Simulation summary

Within GGA-PBEsol, m-HfO<sub>2</sub> (P21/c) (epitaxially strained to the (001) plane of the polar phase at -1% biaxial strain, in its own lowest-energy orientation) (remark: not checked against measurements) is found to have an energy difference from the polar Pca2_1 film, E − E<sub>film</sub>(Pca2_1) of -52.2 meV per formula unit.